An O atom (of a hydroxyl; neighbours Ga at 1.91 Å (which has 3 O), Zn at 1.98 Å (4 O); H at 0.966 Å; 0.97 Å from the defect) at interstitial H (charge -1; as a hydroxyl; nearest metals Zn at 2.3 Å, Ga at 2.5 Å, Ga at 3.1 Å, Zn at 3.4 Å and Ga at 3.4 Å) in amorphous Ga-Zn oxide (Ga:Zn = 2:1) was studied in r2SCAN (remark: such values missed their lab check; a learned potential made the glass; metals trap two of the electrons; the sign means little, as η is near 1), where its ¹⁷O NMR quadrupolar coupling parameter C_Q equals -6.71 MHz and its EFG asymmetry parameter η equals 0.99. Within r2SCAN, an O atom (bonded to 4 In; 3.04 Å from the defect) at an O vacancy (charge 0; the missing O was bonded to 2 In and 1 Ga; nearest metals Ga at 1.6 Å, In at 1.9 Å, In at 2.6 Å, Ga at 3.1 Å and In at 3.6 Å) in amorphous In-Ga oxide (In:Ga = 2:1) (remark: such values missed their lab check; a learned potential made the glass) is found to have a ¹⁷O NMR quadrupolar coupling parameter C_Q of 2.17 MHz and an EFG asymmetry parameter η of 0.83. Within r2SCAN with semicore states, an O atom (bonded to 4 In at 2.10 to 2.25 Å) in amorphous oxide with a metal composition of In:Ga:Zn = 4:1:1 (defect-free, quenched sample 7) (remark: such values missed their lab check; a learned potential made the glass) is found to have a ¹⁷O NMR quadrupolar coupling parameter C_Q of -2.23 MHz. Within LAK on r2SCAN geometries, an O atom (bonded to 3 In and 1 Ga at 1.85 to 2.41 Å) in amorphous oxide with a metal composition of In:Ga:Zn = 3:2:1 (defect-free, quenched sample 4) (remark: such values missed their lab check; a learned potential made the glass) is found to have a ¹⁷O NMR quadrupolar coupling parameter C_Q of 2.38 MHz. Within r2SCAN, an O atom (bonded to 4 Zn; 3.80 Å from the defect) at interstitial H (charge +1; as a hydroxyl; nearest metals Zn at 2.4 Å, Zn at 2.4 Å, Zn at 2.5 Å, In at 2.7 Å and Zn at 2.7 Å) in a-In-Zn-O (cation ratio In:Zn = 1:5) (remark: such values missed their lab check; a learned potential made the glass; the sign means little, as η is near 1) is found to have a ¹⁷O NMR quadrupolar coupling parameter C_Q of -1.22 MHz and an EFG asymmetry parameter η of 0.99. Within LAK on r2SCAN geometries, an O atom (bonded to 1 In, 1 Ga and 1 Zn; 3.79 Å from the defect) (the lower in coupling of 2 such) at interstitial H (charge +1; as a hydroxyl; nearest metals Zn at 2.5 Å, Zn at 2.5 Å, Zn at 2.6 Å, In at 2.7 Å and In at 3.2 Å) in amorphous In-Ga-Zn oxide (In:Ga:Zn = 2:1:3) (remark: such values missed their lab check; a learned potential made the glass; includes a lasting rearrangement of the glass) is found to have a ¹⁷O NMR quadrupolar coupling parameter C_Q of 4.43 MHz. An O atom (bonded to 4 In; 3.55 Å from the defect) at an O vacancy (charge 0; the missing O was bonded to 2 In and 2 Zn; nearest metals In at 1.7 Å, In at 2.0 Å, Zn at 2.1 Å, Zn at 2.5 Å and In at 3.6 Å) in a-In-Zn-O (cation ratio In:Zn = 1:1) was studied in LAK on r2SCAN geometries (remark: such values missed their lab check; a learned potential made the glass), where its ¹⁷O NMR quadrupolar coupling parameter C_Q equals -2.84 MHz. Within HSE06 on r2SCAN geometries, an O atom (bonded to 1 Ga and 3 Zn; 3.30 Å from the defect) at an O vacancy holding two H (charge 0; as two H on metals; the missing O was bonded to 4 Zn; nearest metals Zn at 1.6 Å, Zn at 1.8 Å, Zn at 2.3 Å, Zn at 2.6 Å and Zn at 3.4 Å) in amorphous Ga-Zn oxide (Ga:Zn = 1:2) (remark: such values missed their lab check; a learned potential made the glass) is found to have a ¹⁷O NMR quadrupolar coupling parameter C_Q of 2.72 MHz. Within r2SCAN, an O atom (bonded to 2 In and 1 Ga; 2.92 Å from the defect) at an O vacancy holding one H (charge -1; as H on metal; the missing O was bonded to 1 In, 2 Ga and 1 Zn; nearest metals In at 1.6 Å, Ga at 2.0 Å, Ga at 2.1 Å, Zn at 2.7 Å and Ga at 3.5 Å) in amorphous oxide with a metal composition of In:Ga:Zn = 2:3:1 (remark: such values missed their lab check; a learned potential made the glass; it may ionize in a larger cell; metals trap two of the electrons, and in HSE06 such forms are almost never as stable as charge +1; the sign means little, as η is near 1) is found to have a ¹⁷O NMR quadrupolar coupling parameter C_Q of 4.30 MHz and an EFG asymmetry parameter η of 0.96. Within LAK on r2SCAN geometries, an O atom (bonded to 4 In at 2.14 to 2.29 Å) in a-In-Zn-O (cation ratio In:Zn = 5:1) (defect-free, quenched sample 7) (remark: such values missed their lab check; a learned potential made the glass) is found to have a ¹⁷O NMR quadrupolar coupling parameter C_Q of -1.07 MHz. Within r2SCAN with semicore states, an O atom (bonded to 3 Ga at 1.85 to 1.98 Å) in amorphous oxide with a metal composition of In:Ga:Zn = 1:4:1 (defect-free, quenched sample 3) (remark: such values missed their lab check; a learned potential made the glass) is found to have a ¹⁷O NMR quadrupolar coupling parameter C_Q of 4.96 MHz. Within LAK on r2SCAN geometries, an O atom (bonded to 1 Ga and 3 Zn; to 1 Ga and 2 Zn without the defect; 3.61 Å from the defect) at interstitial H (charge -1; as a hydroxyl; nearest metals Zn at 2.4 Å, Zn at 2.5 Å, Zn at 2.5 Å, Zn at 2.6 Å and Ga at 2.8 Å) in a-Ga-Zn-O (cation ratio Ga:Zn = 1:5) (remark: such values missed their lab check; a learned potential made the glass; metals trap two of the electrons, and in HSE06 such forms are almost never as stable as charge +1; includes a lasting rearrangement of the glass; the sign means little, as η is near 1) is found to have a ¹⁷O NMR quadrupolar coupling parameter C_Q of 2.76 MHz.